DFT results

Formula  Space group  Case  Method  Remark  Formation energy relative to that of off-center N on Si's site, at the 4c Si site whose nearest neighbor is Si at 2.39 Å [eV]  E_f − E_f,min for N sites, Zr-rich limit bounded by zero native defect formation energy [eV]  E_f − E_f,min for N sites, Si-rich limit bounded by zero native defect formation energy [eV]  Defect formation energy relative to the lowest-energy N site, with chemical potentials halfway between their extremes [eV]
ZrSi2  Cmcm  V_Si-N_i pair, vacancy on the 4c Si site whose nearest neighbor is Si at 2.39 Å, in a hole beside the vacant site  r²SCAN  not checked against measurements  -0.17  0.00  2.16  0.00